DFT results

Tl3NdSb2Se6 (C2/m); r²SCAN+rVV10 shifted to the HSE06 gap; refractive index n for 589 nm light polarised at 52° to the c axis 4.94; n_b(589 nm) 5.10; refractive index at 589 nm for light polarized at 34° to a 5.19
Rb3AlS3 (C2/m); r²SCAN+rVV10 shifted to the HSE06 gap; refractive index n for 589 nm light polarised at 30° to the c axis 1.87; n_b(589 nm) 1.90; refractive index at 589 nm for light polarized at 44° to a 1.92
BaYFeO4 (Pnma); r²SCAN+U shifted to the HSE06 gap; RI at 589 nm (along a) 2.15; n_b(589 nm) 2.14; refractive index at 589 nm for light polarized along c 2.13
Rb4Fe3F12 (C2/m); r²SCAN+U shifted to the HSE06 gap; index of refraction at 589 nm for light polarized perpendicular to the ab-plane 1.55; n_b(589 nm) 1.57; RI at 589 nm (along a) 1.57
Mg3MnO2(BO3)2 (C2/m); r²SCAN+U shifted to the HSE06 gap; refractive index at 589 nm for light polarized at 42° to a 2.03; n_b(589 nm) 2.12; refractive index n for 589 nm light polarised at 43° to the c axis 2.22
LaHoH2I4 (P-6m2); r²SCAN+rVV10 shifted to the HSE06 gap; n_o(589 nm) 2.36; refractive index at 589 nm for light polarized along c 2.33
TbPaMoO6 (P42nm); r²SCAN shifted to the HSE06 gap; n_o(589 nm) 2.40; refractive index at 589 nm for light polarized along c 2.49
C11H16NO5P (P2_1); r²SCAN+rVV10 shifted to the HSE06 gap; n (λ = 589 nm, E nearly ⊥ ab) 1.62; n_b(589 nm) 1.69; refractive index at 589 nm for light polarized at 8° to a 1.72